Computed values

When Cu3NbO4 (space group I-42m) is calculated with r2SCAN, the mean atomic volume is 12.3 Å3/atom.